Computed values

According to r2SCAN+rVV10, tetragonal (P42/nmc) Hf0.5Zr0.5O2 with Se on 3.12% of the anion sites (stress-free, one quasi-random Hf16Zr16O62Se2 cell) (remark: the tetragonal cell is distorted, and is tetragonal only on average) has a Se effective coordination number of 3.9 and a mean bond distance of Se to its bonded neighbours of 2.641 Å.